Simulation summary

1. BaPdInSn2 intermetallic (I4mm), (100) surface, 7.3 Å thick film: DFT-LDA (remark: doubtful: it includes the strain energy of another functional's geometry) surface energy 0.90 J/m2